Computed values

Within HSE06 on r2SCAN+rVV10 geometries, the nonpolar orthorhombic Pbcn polymorph of HfO$_2$ at an Ce cation fraction of 9.38% (zero pressure, one Hf$_{29}$Ce$_3$O$_{64}$ SQS) (remark: not checked against measurements) is found to have a total energy relative to the ferroelectric orthorhombic phase (Pca21) of -1.6 meV per formula unit. Within r2SCAN, (Gd, Ce)-codoped Hf$_{0.5}$Zr$_{0.5}$O$_2$ in the antipolar Pbca structure (6.25% and 3.12% cation substitution, respectively, with compensating vacancies at 1.56% of O sites) (zero pressure, one Zr$_{15}$Hf$_{14}$Gd$_2$CeO$_{63}$ SQS) (remark: not checked against measurements) is found to have a total energy relative to the ferroelectric orthorhombic phase (Pca21) of -4.7 meV per formula unit. tin-doped HfO$_2$, monoclinic P21/c polymorph, 18.8% cation-site doping (zero pressure, one Hf$_{26}$Sn$_6$O$_{64}$ SQS) was studied in LDA (remark: not checked against measurements), where its total energy relative to the ferroelectric orthorhombic phase (Pca21) equals -33.8 meV per formula unit. monoclinic (P21/c) ZrO2 with Sc on 6.25% of the cation sites and Ta on 6.25% of the cation sites (stress-free, one quasi-random Zr28Sc2Ta2O64 cell) was studied in r2SCAN+rVV10 (remark: not checked against measurements), where its total energy relative to the ferroelectric orthorhombic phase (Pca21) equals -35.4 meV per formula unit.